Computed values

[PET-OMat-S (machine-learned potential)] NbRu5Si4 (P4/mmm): elastic stiffness c44 = 62.92 GPa, Voigt-Reuss-Hill Poisson ratio ν_VRH = 0.336, longitudinal sound speed in the polycrystalline material = 6.303 km/s, transverse sound velocity vt of the polycrystalline aggregate = 3.133 km/s, ΘD (elastic) = 441.9 K
[DFT (r2SCAN)] Ge₃Y₅ (P6₃/mcm), at 1.5 GPa: volume change = -1.934 %
[v2-sregTM] C₃Ge₇Si₄ (R3m), +2.4% biaxial strain in the (0001) plane: DOS within ~0.4 eV of EF = 0.075 states/eV per atom
[DFT-LDA] AsLa₄P₂Se (P2/m) (remark: doubtful: it includes the strain energy of another functional's geometry): E_form = -1.72 eV per atom
[EAM (force field)] σ-AlTa₂, +1% uniaxial strain along [100]: strain energy = 0.833 meV/atom, uniaxial stress (tension positive) = 1.467 GPa
[MACE-MPA-0 (machine-learned potential)] Na4SnP2 (R-3m): cell volume per atom = 27.7 Å3/atom
[DFT (PBEsol)] O₂V (I4₁/a), on the lattice of NbO2 (remark: doubtful: two programs disagree under PBEsol): highest spin magnetic moment among all atomic sites = 0.876 μB
[HSE06+BSE] F₆GeZn (P-31c): exciton binding energy (lowest direct state) = 1.477 eV, refractive index at 589 nm including excitonic effects = 1.566